Calculated properties

DFT (r2SCAN) gives a (0001) slab of Hf₃Sb (space group P6₃/mmc) (10.3-Å-thick slab) a work function of 4.12 eV.